First-principles data

* reaction Ir(MeCp)(cod)* + O* → Ir(cyclo[CH2CH2CHCHCH2CHCHCH])(MeCp)* + OH* on Ir(100), cod: 1,5-cyclooctadiene: harmonic transition-state theory on rev-vdW-DF2 (remark: this method missed its lab check on barriers) log10 of the forward rate constant in s⁻¹ (200 °C, per site at unit coverages) 3.4, log10 of the forward rate constant in s⁻¹ (300 °C, per site at unit coverages) 5.0, log10 of the forward rate constant in s⁻¹ (400 °C, per site at unit coverages) 6.2
* AlBrCl2* → AlCl2* + Br* on the Al-terminated D0₂₃ ZrAl3(110) surface: harmonic transition-state theory on optB88-vdW//rev-vdW-DF2 (remark: the same calculation in rev-vdW-DF2 missed its lab check on barriers) log10 of the forward rate constant in s⁻¹ (200 °C) 11.8, log10 of the forward rate constant in s⁻¹ (300 °C) 12.0, log10 of the forward rate constant in s⁻¹ (400 °C) 12.1, log10 of the backward rate constant in s⁻¹ (300 °C, per site at unit coverages) 10.9, log10 of the reaction probability per collision from the gas (300 °C) 0.0
* the reaction HCOOH* → HCOO* + H* on Ru(0001) precovered with 5.9 CH3 per nm², 1.02 nm² cell: harmonic transition-state theory on optB88-vdW//rev-vdW-DF2 (remark: the same calculation in rev-vdW-DF2 missed its lab check on clean surfaces' barriers) log10 of the forward rate constant in s⁻¹ (200 °C) 12.8, log10 of the forward rate constant in s⁻¹ (300 °C) 12.9, log10 of the forward rate constant in s⁻¹ (400 °C) 12.9, log10 of the backward rate constant in s⁻¹ (300 °C, per site at unit coverages) 0.9
* reaction Rh(C2H4)2(Cp)* + O* → Rh(C2H4)2* + cyclo[CH(O)CHCHCHCH]* on Rh(100): harmonic transition-state theory on r2SCAN+rVV10//rev-vdW-DF2 (remark: the same calculation in rev-vdW-DF2 missed its lab check on barriers; an adsorbate's ring lies on the surface, and has nearly left its metal; the saddle is only one stage's, and another may be higher; DFT didn't follow the whole path) log10 of the forward rate constant in s⁻¹ (200 °C, per site at unit coverages) -3.0, log10 of the forward rate constant in s⁻¹ (300 °C, per site at unit coverages) -0.5, log10 of the forward rate constant in s⁻¹ (400 °C, per site at unit coverages) 1.3